Computed values

When palladium indium fluoride (PdIn2F5) in P4/mmm (+1% equibiaxial strain in (001)) is calculated with r2SCAN meta-GGA, the refractive index at 193 nm is 1.069 and the extinction coefficient at 193 nm is 1.280. We ran r2SCAN meta-GGA on zirconium platinum nickel silicide (Zr2PtNiSi4) in Pm (+1.5% equibiaxial strain in (100)) and found that its lattice constant a is 5.957 Å, its lattice constant b is 3.101 Å, its lattice constant c is 6.985 Å, its density is 7.059 g/cm³, its mean distance to the nearest neighbour is 2.504 Å and its shortest distance from Ni to its first shell of neighbours is 2.377 Å. We ran HSE06 hybrid DFT on NaTbO2 in R-3m and found that its volume is 14.2 Å³ per atom. When Y4Ir3Au in P4/mmm (at 6 GPa) is calculated with DFT-LDA (remark: doubtful), the density of states within about 0.2 eV of the Fermi level is 0.431 states/eV per atom. When Ni3In2Te2 in C2/m (+1.5% biaxial strain in the (100) plane) is calculated with HSE06 hybrid DFT, the calculated band gap is 0.00 eV. We ran PET-OMat-S (machine-learned potential) on the Ti-Rh compound Ti3Rh in Cmcm and found that its volume is 15.8 Å³ per atom. We ran r2SCAN meta-GGA on In5Ga2P5As2 in Imm2 and found that its volume is 24.8 Å³ per atom. We ran TM on the Pd-Ni-Ag compound Pd9NiAg2 in P4/mmm (-3% equibiaxial strain in (001)) and found that its density of states within about 0.4 eV of the Fermi level is 1.137 states/eV per atom and its spin polarisation near the Fermi level is -21.65 %. We ran DFT-LDA on KCaSbBr2Cl4 in C2 (remark: doubtful) and found that its hole mass (harmonic mean over directions) is 3.561 m_e. We ran PBEsol+D3(BJ) on the Au-In compound Au3In2 in P-3m1 (+1.6% equibiaxial strain in (10-10)) and found that its calculated band gap is 0.00 eV. When HfSe3 in P21/m is calculated with HSE06+D3, the volume is 23.7 Å³ per atom. When UWB4 in Cmmm (+1% biaxial strain in the (001) plane) is calculated with r2SCAN meta-GGA (remark: doubtful), the largest spin moment on one atom is 1.802 μB, the energy relative to the unstrained cell is 2.997 meV/atom and the mean in-plane stress, positive in tension is 4.691 GPa. We ran r2SCAN+rVV10 on Sn2ZnO2Cl2 in C2/m and found that its lattice constant a is 11.73 Å, its lattice constant b is 3.563 Å, its lattice constant c is 7.815 Å, its density is 4.987 g/cm³, its mean distance to the nearest neighbour is 2.206 Å and its β of the conventional cell is 124.2 °. We ran HSE06 hybrid DFT on UCdO4 in R-3m and found that its calculated smallest direct gap is 3.786 eV and its hole mass (harmonic mean over directions) is 1.509 m_e. We ran evGW0@r2SCAN on barium strontium scandium oxide (BaSr2Sc2O6) in I4/mmm and found that its calculated smallest direct gap is 3.393 eV. When Nb2Si3C5 in I-4m2 is calculated with MACE-MPA-0 (machine-learned potential), the shear modulus (Hill average) is 63.28 GPa, the Young's modulus (Hill average) is 170.4 GPa, the elastic constant C11 is 322.9 GPa, the elastic constant C12 is 70.95 GPa, the elastic constant C13 is 147.9 GPa and the elastic constant C33 is 284.4 GPa. When barium manganese fluoride (BaMn2F6) in P-31m (lattice fixed to that of PbMn2F6) is calculated with HSE06 hybrid DFT, the largest spin moment on one atom is 4.640 μB. We ran DFT (PBEsol) on tetragonal CsAuBr3 perovskite (-2.4% equibiaxial strain in (001)) and found that its volume is 31.6 Å³ per atom. We ran DFT (PBEsol) on LiIn2AsS2 in I-4m2 and found that its bulk modulus is 43 GPa. We ran PET-OMAD-S (machine-learned potential) on Bi2S2Te in I4/mmm and found that its formation energy is -0.17 eV per atom. We ran HSE06 hybrid DFT on Zr2MnIr2NiAl2 in P-4m2 and found that its formation energy is -0.67 eV per atom. When MnFeCo4Ga2 in R3m (R3m order with 75% unlike pairs) is calculated with r2SCAN meta-GGA, the formation energy is -0.24 eV per atom. When BiSbSeTe2 in R3m is calculated with vdW-DF-cx (remark: doubtful: the gap is so narrow that the bands may be inverted), the mean electron effective mass is 0.18 electron masses. We ran DFT (PBEsol) on H-type La2Si2O7 in P-1 (+0.75% uniaxial strain along [010]) and found that its static dielectric constant is 15.2. When the Ir-Rh-Zn-Ga compound IrRhZnGa in F-43m is calculated with DFT-LDA, the bulk modulus is 251 GPa. When LiNaBi2Te4 in Imma (Imma order with 62% unlike pairs) is calculated with r2SCAN meta-GGA, the density is 6.434 g/cm³, the mean distance to the nearest neighbour is 3.115 Å, the lattice constant a is 8.851 Å, the lattice constant b is 12.64 Å and the lattice constant c is 8.840 Å. When MAX-phase V2GaC ((0001) biaxial strain, ε∥ = +2%, ε⊥ = 0) is calculated with DFT (PBEsol), the calculated band gap is 0.00 eV. When MgCd2S2Se in I4mm is calculated with PET-OMAD-S (machine-learned potential), the volume is 20.0 Å³ per atom. We ran r2SCAN meta-GGA on hafnium zirconium vanadium nitride (HfZr2VN4) in C2 (↑↓↑↓ spin stacking of (110) planes) and found that its density of states within about 0.4 eV of the Fermi level is 0.307 states/eV per atom, its largest spin moment on one atom is 1.975 μB and its energy relative to the ferromagnetic start is -34.92 meV per V atom. When Mo3VS2Se6 in Pm (+2.4% biaxial strain in the (001) plane) is calculated with PBEsol+DMFT, the calculated band gap is 0.00 eV. We ran r2SCAN meta-GGA on strontium copper tin germanide (SrCuSn2Ge) in I4mm and found that its formation energy is -0.33 eV per atom. When aluminum hafnium tantalum oxide (AlHfTaO6) in P4_2nm is calculated with mBJ, the mean electron effective mass is 1.51 electron masses.